Calculated properties

| Formula | Case | Theory | Δz between the facing atomic planes of layers 1 and 2 (bottom layer = 1) [Å] | Δz between the facing atomic planes of layers 2 and 3 (bottom layer = 1) [Å] | Δz between the facing atomic planes of layers 3 and 4 (bottom layer = 1) [Å] | Δz between the facing atomic planes of layers 4 and 5 (bottom layer = 1) [Å] |
|---|---|---|---|---|---|---|
| 5-layer stack of WSe2 in AbA BcB CbC BcB CaC stacking | sites labeled bottom to top, uppercase for anions and lowercase for cations | r2SCAN+rVV10 | 3.279 | 3.259 | 3.260 | 3.282 |